r2SCAN gives Nb2ReIr (Fm-3m) a V/N of 16.2 Å³ per atom.
HSE06+D3 predicts that LuTaO4 (I41/a) has a calculated bandgap energy of 6.09 eV.